HSE run on CdI2-type magnesium iodide (P-3m1), -2% biaxial strain in the (0001) plane finished: calculated electronic band gap = 4.4 eV
DFT-LDA run on GaAgSeS (I2_12_12_1) finished: atomic volume = 22 Å3/atom